YPt2Si (Pnma, orthorhombic), (110) slab
functional: r2SCAN
surface energy per unit area: 1.48 J m⁻²

Pd5AlP (P4/mmm, tetragonal), (100) slab
functional: r2SCAN
surface energy per unit area: 1.55 J m⁻²